Q: What does r2SCAN+rVV10 give for CuCs2Br3 (space group C2/c, No. 15)?
A: The valence-band separation Ev1 − Ev2 is 0.00 eV.

Task: estimate the r2SCAN+rVV10 shifted to the HSE06 gap result for W2VSe2S4 (space group P3m1, No. 156).
Answer: long-wavelength refractive index 3.42, high-frequency dielectric constant ε∞ 11.7, n at 589 nm 3.76, optical birefringence (λ → ∞) 0.826, birefringence (λ = 589 nm) 0.926 and photon energy at which the direct absorption coefficient reaches 1 μm⁻¹ 1.39 eV